C (#227), H_{i}–V_{C} complex, charge -1, spin 1, about C3v symmetry, nucleus: C with 1 H at 1.07 Å and 3 C at 1.51 Å, 2.73 Å from the atom with the most spin | PBEsol on HSE06 geometries | ¹³C Fermi contact term a -5.89 MHz | b(¹³C) (where A∥ = a + 2b) 0.23 MHz | Voronoi spin population of the atom -0.001 electrons
4H-SiC, V_{C}–Ge_{Si} complex, 4H polytype, charge +1, spin 1/2, on the hexagonal site of Si and the quasi-cubic site of C, about Cs symmetry, nucleus: C with 4 Si at 1.85 to 1.89 Å, 1.85 Å from the atom with the most spin, mean of 2 alike | PBEsol on HSE06 geometries | ¹³C Fermi contact term a 12.5 MHz | b(¹³C) (where A∥ = a + 2b) 2.90 MHz | Voronoi spin population of the atom 0.030 electrons